{"compound": "amorphous Si₃N₄ substrate covered with NH₂ at 4.3 per nm² and NH at 4.3 per nm²", "system": "etch step (*N)2(*NH)SiF + H2O(g) → (*N)2SiF(OH)···*NH2 (H2O adding across the Si-N back bond (to *NH)), initial Si coordination: F 1.61, N 1.70, N 1.78, N 1.82 Å, cell area 1.16 nm²", "method": "r2SCAN+rVV10", "remark": "this method missed its lab check on barriers; its edge-sharing tetrahedra may be unusually reactive; one patch of a glass that a learned potential made; one site of one small amorphous model; other bonds change too; the surface is metastable, as it has a lower form", "ΔE‡_rev [eV]": 4.06}